DFT results

- MgZn₂Te₃ in Pmm2, point defect V_Mg⁰, 24 atoms/cell: r²SCAN+D3(BJ)-ATM (remark: doubtful: the moment doesn't fit the electron count, so bands are partly filled on this k-mesh) net magnetic moment of the simulation cell (spin only) 0.774 μ_B, highest spin magnetic moment among all atomic sites 0.093 μ_B